Task: estimate the PBE+D3(BJ) result for CsSnClI₂ [#47].
Answer: atomic volume 41.6 Å³ per atom